DFT results

When Bi2FeAlO6 in C2/m is calculated with AM05 (remark: doubtful), the largest spin moment on one atom is 2.274 μB.